| crystal | symmetry | case | theory | remark | result |
|---|---|---|---|---|---|
| 4H-silicon carbide | - | C-C pair (C_{i}–C_{i}), in its lowest form at each charge | DD-r2SCAN | not checked against measurements | charge-state transition level (2+/+) referenced to the VBM 0.40 eV; pressure coefficient of the (+2/+1) transition level relative to the valence band maximum 6 meV/GPa; pressure coefficient of the energy separation from the (+2/+1) level up to the CBM -3 meV/GPa |
| an adatom of H on free-standing monolayer TiS3 | - | - | r2SCAN+rVV10 with spin–orbit coupling | depends on the cell's size; a carrier spreads over the cell; the same atoms are lower as another defect; such values missed their lab check | charge-state transition level (+/0) referenced to the VBM 0.23 eV; charge-state transition level (+/0) under the CBM 0.29 eV; vacuum-referenced (+1/0) charge transition level -5.36 eV |
| MgZn7Se8 | F-43m | Al on Mg's site, an ordered alloy | DD-RSH-CAM + a hydrogenic model with r2SCAN's band mass | this method missed its lab check | charge-state transition level (+/0) referenced to the VBM 3.18 eV; charge-state transition level (+/0) under the CBM 0.02 eV |
| alpha-quartz silica | P3_221 | Hf-Zr pair (HfSi–ZrSi), in its lowest form at each charge | DFT (r2SCAN) | the pair may not be bound; one charge would lose its carrier to a band; not checked against measurements | charge-state transition level (+/0) referenced to the VBM -0.04 eV |